Calculated properties

Q: What does r2SCAN give for substitutional antimony on the silicon site in the vicinity of the polar-face 4H-SiC/SiO2 interface (1.3 Å into the 4H-SiC from interface 2, the C face, (000-1), of 4H-SiC against SiO2, at a site bonded to 4 C) (remark: one site in one model; includes a wider rearrangement of the stack; not converged with the cell's size; the same calculation in HSE06 missed its lab check)?
A: The effective correlation energy U_eff at charge state 0 is -2.58 eV.

Task: estimate the TASK result for vacant Ga site near the interface of pseudomorphic Al0.5Ga0.5N on GaN(0001) (6.2 Å into the GaN from interface 1, the Ga face, (0001), of GaN against Al0.5Ga0.5N, at a site bonded to 4 N) (remark: one site in one model; a broken-symmetry spin state; the same calculation in HSE06 missed its lab check).
Answer: effective correlation energy U_eff at charge state 0 0.80 eV

Task: estimate the HSE06 result for O interstitial near the amorphous HfO2/amorphous InGaZn4O7 interface (4.0 Å into the amorphous InGaZn4O7 from interface 2, bonded to 1 O at charge +2, bonded to 4 Zn at charge -2) (remark: one site in one model; not converged with the cell's size; this method missed its lab check).
Answer: effective correlation energy U_eff at charge state +1 0.15 eV and effective correlation energy U_eff at charge state 0 0.88 eV

Task: estimate the TASK result for an In dangling bond (backed by two P and one O) near the interface of HfO2 on In-terminated InP(001) (1.0 Å into the InP from interface 2, the lower cation-terminated (001) face of InP against HfO2) (remark: one site in one model; the carrier is trapped on other atoms nearby; a charge may be bound only by the small cell; the same calculation in HSE06 failed its lab check on Si and SiC).
Answer: effective correlation energy U_eff at charge state 0 -0.31 eV

Task: estimate the HSE06 result for interstitial H near the SiO2/Si0.75Ge0.25(110) interface, with the Si0.75Ge0.25 strained to Si (1.3 Å into the amorphous SiO2 from interface 1, bonded to 1 O at charge +1, bonded to 1 Si at charge -1) (remark: one site in one model; its rebonding leaves an atom further out short of a bond; this method missed its lab check).
Answer: effective correlation energy U_eff at charge state 0 -0.41 eV

Task: estimate the TASK result for an O vacancy near the amorphous SiO2/β-Ga2O3(-201) interface (0.9 Å into the β-Ga2O3 from interface 2, at a site bonded to 3 Ga) (remark: one site in one model; not converged with the cell's size; the same calculation in HSE06 missed its lab check).
Answer: effective correlation energy U_eff at charge state +1 -0.89 eV

Q: What does TASK give for Si_i near the SiO2/Si3N4 interface (2.3 Å into the amorphous Si3N4 from interface 1, bonded to 2 N at charge +2, bonded to 1 N + 3 Si at charge -2) (remark: one site in one model; its rebonding leaves an atom further out short of a bond; not converged with the cell's size; the same calculation in HSE06 missed its lab check)?
A: The effective correlation energy U_eff at charge state +1 is 1.80 eV.

Q: What does TASK give for a regular Si atom (as a self-trapping site) near the interface of monoclinic HfO2(001) on amorphous SiO2 (0.6 Å into the amorphous SiO2 from interface 1, at a site bonded to 4 O) (remark: one site in one model; the carrier is trapped on other atoms nearby; involves a charge at which the stack's own anions bond to each other; the same calculation in HSE06 missed its lab check)?
A: The effective correlation energy U_eff at charge state +1 is -0.07 eV.

Task: estimate the r2SCAN result for N substituting for O near the a-SiO2/a-InGaZnO4 interface (1.3 Å into the amorphous SiO2 from interface 1, at a site bonded to 2 Si + 1 Zn) (remark: one site in one model; the same calculation in HSE06 missed its lab check).
Answer: effective correlation energy U_eff at charge state 0 1.17 eV

Q: What does HSE06 give for interstitial H near the interface of Hf0.5Zr0.5O2/SiO2 on Si(001) (2.3 Å into the amorphous Hf0.5Zr0.5O2 from interface 2, the first interface of SiO2 with Hf0.5Zr0.5O2, bonded to 1 O at charge +1, bonded to 2 Hf at charge -1) (remark: one site in one model; includes a wider rearrangement of the stack; the H stays a proton, with its electrons on the stack's own atoms; not converged with the cell's size; this method missed its lab check)?
A: The effective correlation energy U_eff at charge state 0 is -1.70 eV.

Task: estimate the TASK result for O interstitial near the amorphous HfO2/amorphous In2O3 interface (2.4 Å into the amorphous HfO2 from interface 1, bonded to 1 Hf + 2 O at charge +2, bonded to 2 Hf + 2 In at charge -2) (remark: one site in one model; the defect moves or rebonds away from this site; the same calculation in HSE06 missed its lab check).
Answer: effective correlation energy U_eff at charge state 0 1.06 eV and effective correlation energy U_eff at charge state -1 -0.86 eV

Task: estimate the HISS result for an O vacancy near the interface of an amorphous SiO2 layer on a MoS2 monolayer (3.5 Å into the amorphous SiO2 from interface 2, at a site bonded to 2 Si) (remark: one site in one model; includes a wider rearrangement of the stack; not converged with the cell's size; the same calculation in HSE06 missed its lab check).
Answer: effective correlation energy U_eff at charge state +1 -0.84 eV

Task: estimate the HSE06 result for a Si vacancy near the SiO2/Si(111) interface (4.9 Å into the Si from interface 1, at a site bonded to 4 Si) (remark: one site in one model; a nearby site is lower; a lower state of another sort isn't counted; this method missed its lab check).
Answer: effective correlation energy U_eff at charge state +1 0.23 eV and effective correlation energy U_eff at charge state 0 0.84 eV

Task: estimate the r2SCAN result for O interstitial near the amorphous Al2O3/amorphous In3GaZn2O8 interface (2.7 Å into the amorphous In3GaZn2O8 from interface 1, bonded to 1 In + 1 O + 1 Zn at charge +1, bonded to 2 Ga + 1 In at charge -2) (remark: one site in one model; the defect moves or rebonds away from this site; not converged with the cell's size; its depth differs with its charge; the same calculation in HSE06 missed its lab check).
Answer: effective correlation energy U_eff at charge state 0 0.54 eV

Task: estimate the HISS result for O interstitial near the amorphous ZrO2/amorphous Al2O3 interface (1.2 Å into the amorphous Al2O3 from interface 2, bonded to 1 Al + 1 O + 1 Zr at charge 0, bonded to 2 Al + 1 Zr at charge -2) (remark: one site in one model; the defect moves or rebonds away from this site; not converged with the cell's size; its depth differs with its charge; the same calculation in HSE06 missed its lab check).
Answer: effective correlation energy U_eff at charge state -1 -1.07 eV

Task: estimate the r2SCAN result for O interstitial near the amorphous HfO2/amorphous InGa3Zn2O8 interface (0.1 Å into the amorphous HfO2 from interface 2, bonded to 1 In + 2 O at charge +2, bonded to 2 Ga + 1 In + 1 Zn at charge -2) (remark: one site in one model; the defect moves or rebonds away from this site; the same calculation in HSE06 missed its lab check).
Answer: effective correlation energy U_eff at charge state -1 -0.96 eV

Task: estimate the HSE06 (relaxed in HSE06) result for N on O's site in amorphous In-Ga oxide (In:Ga = 1:5) (at an O site originally bonded to Ga at 1.86 Å, Ga at 1.89 Å, In at 2.08 Å) (remark: a learned potential made the glass; not checked against measurements, and a related check on crystals missed; one site in one model; includes a lasting rearrangement of the glass).
Answer: effective correlation energy U_eff 1.11 eV

Q: What does HSE06 give for V_O defect in the interface region of a-La2O3 on a-SiO2 (4.9 Å into the amorphous La2O3 from interface 1, at a site bonded to 4 La) (remark: one site in one model; includes a wider rearrangement of the stack; not converged with the cell's size; a lower structure may be missing; this method missed its lab check)?
A: The effective correlation energy U_eff at charge state +1 is 0.17 eV.

Q: What does TASK give for O interstitial near the amorphous ZrO2/amorphous SiO2 interface (0.6 Å into the amorphous ZrO2 from interface 1, bonded to 2 O at charge +2, bonded to 2 Si + 1 Zr at charge -2) (remark: one site in one model; includes a wider rearrangement of the stack; the defect moves or rebonds away from this site; not converged with the cell's size; its depth differs with its charge; the same calculation in HSE06 missed its lab check)?
A: The effective correlation energy U_eff at charge state 0 is 0.50 eV.

Task: estimate the r2SCAN result for a Ge vacancy near the HfO2/Ge(001) interface (7.5 Å into the Ge from interface 1, the upper (001) face of Ge against HfO2, at a site bonded to 4 Ge) (remark: one site in one model; not converged with the cell's size; the same calculation in HSE06 missed its lab check).
Answer: effective correlation energy U_eff at charge state -2 0.48 eV

Q: What does TASK give for an O vacancy near the interface of SiO2 on the polar faces of Al0.25Ga0.75N (1.8 Å into the amorphous SiO2 from interface 2, the N face, (000-1), of Al0.25Ga0.75N against SiO2, at a site bonded to 1 Ga + 1 Si) (remark: one site in one model; the defect moves or rebonds away from this site; not converged with the cell's size; the same calculation in HSE06 missed its lab check)?
A: The effective correlation energy U_eff at charge state +1 is -1.57 eV.

Task: estimate the HISS result for an O vacancy near the interface of ZrO2/SiO2 on Si(001) (1.7 Å into the amorphous SiO2 from interface 3, the second interface of SiO2 with ZrO2, at a site bonded to 2 Si) (remark: one site in one model; includes a wider rearrangement of the stack; not converged with the cell's size; the same calculation in HSE06 missed its lab check).
Answer: effective correlation energy U_eff at charge state +1 -2.05 eV

Q: What does HSE06 give for a Si vacancy near the Al2O3/Si(001) interface (3.0 Å into the Si from interface 2, the lower (001) face of Si against Al2O3, at a site bonded to 4 Si) (remark: one site in one model; includes a wider rearrangement of the stack; not converged with the cell's size; this method missed its lab check)?
A: The effective correlation energy U_eff at charge state -2 is 0.53 eV.

Task: estimate the HISS result for Al2O3/Al0.25Ga0.75N(0001) interface with a nearby aluminum vacancy (4.1 Å into the Al0.25Ga0.75N from interface 2, the N face, (000-1), of Al0.25Ga0.75N against Al2O3, at a site bonded to 4 N) (remark: one site in one model; the defect moves or rebonds away from this site; a broken-symmetry spin state; the same calculation in HSE06 missed its lab check).
Answer: effective correlation energy U_eff at charge state +2 -0.62 eV and effective correlation energy U_eff at charge state +1 0.68 eV